First-principles data

Crystal	System	Functional	Remark	Result
dissociative electron attachment to gas-phase CrOF3 yielding CrOF2⁻ + F	-	r2SCAN-D4//ωB97X-D3(BJ)	not checked against measurements; the double hybrid and the other functionals disagree	thermochemical threshold E_th(0 K) 2.06 eV
amorphous multicomponent oxide with In, Ga and Zn cations in a mole ratio of 2:2:1	random O atom, undefected	r2SCAN with half a core hole	such values missed their lab check; a learned potential made the glass	average O K-edge NEXAFS onset energy (4 sites each bonded to 1 In and 2 Ga, 0.25 Mb cross-section criterion, 1 eV broadening, aligned using the experimental ZnO peak) 532.42 eV; average K-edge X-ray absorption threshold of the 6 oxygen sites bound to 1 In, 1 Ga and 1 Zn, taken where the cross section reaches 0.25 Mb with 1 eV broadening and calibration against the measured peak of ZnO 531.68 eV; O K-edge XAS centroid (528–548 eV, 1 eV broadening, calibrated to the measured ZnO peak, averaged over 32 sites) 538.70 eV; lowest of 32 site-resolved oxygen K-edge absorption centroids (taken from 528 to 548 eV, spectra broadened by 1 eV and calibrated to the experimental ZnO peak) 538.13 eV; spectral centre of mass of the O K-edge absorption (528 to 548 eV, 1 eV smearing, calibrated using the measured peak of ZnO, maximum among 32 sites) 539.20 eV; O K-edge centroid scatter (1σ, 32 sites) 0.30 eV
HCl-treated amorphous InGaZnO4 (bare before treatment, 0.9 HCl/nm² adsorbed)	surface unit cell of 1.16 nm²	r2SCAN+rVV10	one patch of a glass that a learned potential made	mean Bader charge before modification of surface Zn bonded to 1 Cl of the added atoms 1.28 e; mean Bader charge of surface Zn bonded to 1 added Cl, after modification 1.29 e; initial mean bond distance to back-bonded O neighbors, intact bonds, for surface Zn that takes up 1 added Cl 1.903 Å; mean bond distance from surface Zn carrying 1 added Cl to its back-bonded O neighbours, intact bonds, after modification 1.977 Å
polar orthorhombic (Pca21) ZrO2 with N on 3.12% of the anion sites and F on 3.12% of the anion sites	stress-free, Zr32O60N2F2 cell	r2SCAN+rVV10	-	mass per unit volume 6.010 g/cm^3; effective polar phonon wavenumber 310 cm^-1